PBE run on Ge₃Sb₆Se₂STe₉, atomically thin sheet (remark: doubtful: it includes the strain energy of another functional's geometry) finished: mixing energy relative to isostructural GeSb₂SeTe₃ and GeSb₂STe₃ sheets = 1.752 meV/atom
CHGNet 0.3.0 (machine-learned potential) run on Ge₂Sb₄SeSTe₆, atomically thin sheet finished: mixing energy relative to isostructural GeSb₂SeTe₃ and GeSb₂STe₃ sheets = 1.053 meV/atom